Computed values

Task: estimate the HSE06 result for a V_O defect in the vicinity of the polar-face 4H-SiC/nitrided SiO2 interface (Si-face 4H-SiC(0001) with nitrided SiO2, site bonded to 2 Si in the amorphous SiO2, 0.9 Å from interface 1) (remark: one site in one model; a metastable level; this method missed its lab check).
Answer: E(+2/+1) − EV in terms of the 4H-SiC valence band edge 0.46 eV, E_CBM − ε(+2/+1) in 4H-SiC 2.68 eV, thermodynamic charge-state transition energy (+2/+1) measured from the valence band top of amorphous SiO2 3.01 eV, Ec − E(+2/+1), amorphous SiO2 4.46 eV, E(+1/0) − EV in terms of the 4H-SiC valence band edge 0.03 eV and E_CBM − ε(+1/0) in 4H-SiC 3.10 eV

Q: What does TASK give for an O vacancy near the interface of Al2O3 on 4H-SiC(0001) (4.3 Å into the amorphous Al2O3 from interface 2, the C face, (000-1), of 4H-SiC against Al2O3, at a site bonded to 3 Al) (remark: one site in one model; not converged with the cell's size; a lower structure may be missing; the same calculation in HSE06 missed its lab check)?
A: The E(+2/0) − EV in terms of the 4H-SiC valence band edge is 1.25 eV.